First-principles data

With GGA-PBEsol, we obtain for substitutional In on the Ga site (In_Ga) in GaRhY [Pnma] (site fraction 1/8) a density of states N(E) averaged over approximately E_F ± 0.4 eV of 0.573 states/eV per atom.
Calculations on Bi2Au3Na2Rb [R-3m] with GGA-PBEsol yield a compression modulus of 26 GPa.
Calculations on Rh substituting for Al in Ca4Al6O13 [I-43m] (1 in 12) with PBEsol+SOC yield a net μ_spin per cell of 1.976 μ_B, a maximum spin magnetic moment on a single atom of 1.210 μ_B and a largest absolute orbital contribution to an atom's magnetic moment of 0.013 μ_B.
Calculations on a neutral Si-on-Sb antisite (Si_Sb) in Sc5Si2Sb [Fmmm] (32-atom supercell, elemental reference states) with r²SCAN yield a formation enthalpy of 0.73 eV.
Calculations on substitutional Cd on the Mg site (Cd_Mg) in InScMgCa [F-43m] (site fraction 1/8) with r²SCAN+SOC yield a density of states N(E) averaged over approximately E_F ± 0.4 eV of 0.594 states/eV per atom.
Calculations on a neutral B interstitial (B_i) in Ir4Ca3Ge4 [I-43m] (33-atom supercell, elemental reference states) with GGA-PBEsol yield a formation enthalpy of 0.79 eV.
With OFR2, we obtain for a neutral Zr-on-Ti antisite in ScZrTiAl [P4/nmm] (32-atom cell, from the pure elements) (remark: doubtful: it includes the strain energy of another functional's geometry) a formation enthalpy of -0.07 eV.
With GGA-PBEsol, we obtain for NaIn2GaI4 [P2/m] a length of lattice vector a of 8.059 Å, a unit-cell parameter b of 4.647 Å and a c-axis lattice parameter of 8.197 Å.
With OFR2, we obtain for RhSrNaF6 [P312] a calculated largest E_g near the Fermi energy of 2.346 eV and a calculated energy of the lowest unoccupied state relative to the highest occupied state of 2.346 eV.
With PET-OMat-S (machine-learned potential), we obtain for the neutral Al vacancy (V_Al) in AlCu6Co [P4/mmm] (32-atom supercell, elemental reference states) a formation enthalpy of 1.79 eV.
With r²SCAN, we obtain for Sn substituting for In (site 1 of 7) in a sheet of In7GaSe5S3 (1 in 14) an energy of substitution of 1.60 eV.
With GGA-PBEsol, we obtain for the neutral Au vacancy (V_Au) (12-fold site) in In2Au3Pt [C2/m] (36-atom supercell, elemental reference states) a formation enthalpy of 0.39 eV.
Calculations on an isolated sheet of UO2Br [Cmcm] (1-layer) with rVV10 yield a maximum spin magnetic moment on a single atom of 0.861 μ_B.
Calculations on the (110) facet of AlV8Ge2 [C2/m] (7.9 Å slab) with r²SCAN yield a specific surface energy of 2.72 J/m^2.
Calculations on Zr3Y4O12 [P-1] with r²SCAN-L (remark: doubtful) yield an orientationally averaged effective hole mass (harmonic average) of 2.053 m₀.
With r²SCAN, we obtain for the (110) facet of Ir4Mn [I4/m] (8.5 Å slab) (remark: not the ground state) a net spin moment of 0.80 μB/atom.
With r²SCAN, we obtain for the (11-20) facet of Cu6Ag [R-3] (10.2 Å slab) a specific surface energy of 1.61 J/m^2.
With rVV10, we obtain for BiSbSSe2 [P2/m] an E_f of -0.37 eV per atom.
Calculations on substitutional Mn on the Ti site (Mn_Ti) in TiSi2 [P3212] (site fraction 1/9) with r²SCAN+rVV10 yield a density of states N(E) averaged over approximately E_F ± 0.4 eV of 0.361 states/eV per atom.
With MACE-MPA-0+D3(BJ) (machine-learned potential), we obtain for the neutral Ga vacancy (V_Ga) (site 4 of 6) in Ga6InSb7 [Cm] (42-atom supercell, elemental reference states) a formation enthalpy of 1.50 eV.
Calculations on the (110) facet of InZnPt [F-43m] (8.7 Å slab) with TM (remark: doubtful: the k-mesh, or the interpolation on it, may be too coarse) yield a density of states N(E) averaged over approximately E_F ± 0.2 eV of 0.459 states/eV per atom.
Calculations on the (010) facet of AuCa2Ge2 [C2/m] (8.9 Å slab) with r²SCAN+SOC (remark: doubtful: it includes the strain energy of another functional's geometry) yield a specific surface energy of 1.09 J/m^2.
Calculations on the neutral Al vacancy (V_Al) in AlSr3O4H [I4/mcm] (36 atoms per supercell) with HSEsol yield a calculated largest E_g near the Fermi energy of 3.711 eV, a calculated energy of the lowest unoccupied state relative to the highest occupied state of 1.536 eV, a net μ_spin per cell of 3 μ_B and a maximum spin magnetic moment on a single atom of 0.737 μ_B.
Calculations on Fe2SN3 [Pm] with r²SCAN (remark: doubtful: the cell isn't fully relaxed) yield a density of states N(E) averaged over approximately E_F ± 0.4 eV of 0.574 states/eV per atom, a spin polarisation of the electronic states near the Fermi level of -51.72 %, an isotropic shear modulus μ (Hill approximation) of 127.6 GPa, an isotropic Young's modulus in the Voigt–Reuss–Hill (VRH) scheme of 310.9 GPa, a highest phonon frequency at q = 0 for the cell used in the calculation of 911.6 cm⁻¹ and a maximum spin magnetic moment on a single atom of 1.145 μ_B.
With r²SCAN, we obtain for AlGa3InP5 [Imm2] a V/N of 21.4 Å^3/atom.
With rev-vdW-DF2, we obtain for Pd5RuGeSi2 [Amm2] a calculated VBM–CBM gap of 0.00 eV.
With r²SCAN, we obtain for the (10-10) facet of FeMnSi [P-62m] (21.8 Å slab) a net spin moment of 1.71 μB/atom.
With rev-vdW-DF2+SOC, we obtain for an isolated sheet of NpO2F2 [R-3m] (1-layer) (remark: doubtful) an E_vac − E_F of 7.55 eV.
Calculations on GaSiGe2C3N [Pm] with HSE yield a ρ of 5.369 g cm⁻³, a mean NN distance of 1.910 Å, a length of lattice vector a of 5.205 Å, a unit-cell parameter b of 3.173 Å, a c-axis lattice parameter of 5.488 Å and a β (conventional cell) of 90.18 °.
With r²SCAN, we obtain for the (010) facet of CaP4 [P21/c] (10.3 Å slab) an electron affinity of 3.65 eV.
With EV93, we obtain for the (100) facet of BiAlSr2O6 [I4/m] (5.6 Å slab) a calculated E_g (direct) of 1.316 eV.
With GGA-PBEsol, we obtain for In6La5Sr [Immm] a density of states N(E) averaged over approximately E_F ± 0.4 eV of 0.764 states/eV per atom.